Simulation summary

crystal  space group  system  functional  volume per atom [Å³ per atom]
Na2Rh  #225  -  GGA-PBEsol  25.2
CaSr3S4  #123  under biaxial strain of +1.5% in the (100) plane  GGA-PBEsol  26.1
InBiO2  P63/mmc  -  optB88-vdW  17.2
RbK3Na4S4  #107  -  PET-OMat-S (machine-learned potential)  27.1
Mg2ZnCdTe4  Pm  -1.2% biaxial strain in the (001) plane  OFR2  31.5
SnPbSeTe  #186  -  r²SCAN+rVV10  37.9
Ta2Nb2AsN3  #25  under biaxial strain of -0.8% in the (001) plane  HSE06 hybrid DFT  12.1
W5VN6  #187  -  GGA-PBEsol  9.8
Hf2SnS6  C2/m  -  rVV10  23.2
La3RhAl3Ge2  #189  -  HSE06 hybrid DFT  22.4
Cd2SnPbSb4  #82  -  HSE06 hybrid DFT  35.7
C6N6O3  #176  -  MACE-MPA-0+D3(BJ) (machine-learned potential)  14.1